Computed values

We ran r2SCAN+U on KBaUBr6 in No. 163 and found that its U local moment is 2.79 Bohr magnetons. We ran HSE06 on SrGa2S4 in Fddd and found that its calculated band-gap energy is 3.99 eV. In the lab, it shows a band gap of 4.4 eV (orthorhombic).